Task: estimate the DFT-PBEsol result for a (001)-oriented FeB-type PtY surface (d_slab = 11.0 Å) (remark: doubtful: the k-mesh, or the interpolation on it, may be too coarse).
Answer: electronic density of states near the Fermi level (within about 0.2 eV) 0.523 states/eV per atom